DFT results

[PBEsol] InBP2 (R3m), +2.4% biaxial strain in the (0001) plane: out-of-plane strain ε_⊥ for the (0001) orientation = -1.071 %
[PBEsol] trigonal ordered Ga0.25Al0.75N (No. 156), -1.5% (0001) biaxial strain: out-of-plane strain ε_⊥ for the (0001) orientation = 0.810 %
[PBE+D3(BJ)] trigonal ordered W0.25Mo0.75S0.75Se1.25 (No. 156), +1.6% (0001) biaxial strain: out-of-plane strain ε_⊥ for the (0001) orientation = -0.587 %
[PBEsol] hexagonal LiAg3 (No. 194), +2% (0001) biaxial strain: out-of-plane strain ε_⊥ for the (0001) orientation = -1.907 %
[r2SCAN] hexagonal V2InC (No. 194), -3% (0001) biaxial strain: out-of-plane strain ε_⊥ for the (0001) orientation = 2.075 %
[PBE+D3(BJ)] trigonal Se (No. 152), -3% (0001) biaxial strain: out-of-plane strain ε_⊥ for the (0001) orientation = 1.746 %
[PBEsol] CaPdF6 (R-3), -3% biaxial strain in the (0001) plane: out-of-plane strain ε_⊥ for the (0001) orientation = 2.335 %
[PBEsol] InAlO3 (P63/mmc), -0.5% biaxial strain in the (0001) plane: out-of-plane strain ε_⊥ for the (0001) orientation = 0.435 %
[PBE] rhombohedral CoNi3Si8 (No. 166), +1% (0001) biaxial strain: out-of-plane strain ε_⊥ for the (0001) orientation = -0.626 %
[PBEsol] rhombohedral ordered Cd0.5Zn0.5Te (No. 160), -1.5% (0001) biaxial strain: out-of-plane strain ε_⊥ for the (0001) orientation = 1.090 %
[PBEsol] hexagonal PtAu (No. 187), +2.25% (0001) biaxial strain: out-of-plane strain ε_⊥ for the (0001) orientation = -2.220 %
[PBEsol] trigonal Sn2GeTe3 (No. 164), +1% (0001) biaxial strain: out-of-plane strain ε_⊥ for the (0001) orientation = -1.005 %
[PBEsol] rhombohedral ordered In1.5Al0.5O3 (No. 146), -3.6% (0001) biaxial strain: out-of-plane strain ε_⊥ for the (0001) orientation = 3.525 %
[r2SCAN] rhombohedral GeCSi6 (No. 146), -1% (0001) biaxial strain: out-of-plane strain ε_⊥ for the (0001) orientation = 0.789 %
[r2SCAN] wurtzite Si0.5Ge0.5, +3% (0001) biaxial strain: out-of-plane strain ε_⊥ for the (0001) orientation = -0.703 %
[r2SCAN] trigonal HfMoSi2C4 (No. 156), -1% (0001) biaxial strain: out-of-plane strain ε_⊥ for the (0001) orientation = 0.549 %